DFT results

a-In-Zn-O (cation ratio In:Zn = 5:1), In atom (bonded to 7 O; 3.78 Å from the defect) at an O vacancy (charge 0; the missing O was bonded to 3 In and 1 Zn; nearest metals In at 2.1 Å, Zn at 2.1 Å, In at 2.1 Å, In at 2.4 Å and In at 3.8 Å) | r²SCAN (remark: not checked against measurements; a learned potential made the glass; it may ionize in a larger cell; with the core hole its sign may differ) | In 1s binding energy shift in the initial-state approximation, relative to the In mean in the pristine film: 0.25 eV | defect-induced initial-state shift in the In 1s binding energy of the same atom: 0.00 eV
4H-SiC [P6_3mc], (C_i + Mg_Si) complex, on the quasi-cubic site of Si, net spin 0 μB at charge 0 and 1 μB at charge -1 | HSE (remark: such barriers missed their lab check, and real ones can be far lower) | ΔE_b for hole capture, q = -1 (classical, from potential energy curves along the configuration coordinate): 1.68 eV | Marcus barrier height for hole trapping at the defect with charge -1: 0.45 eV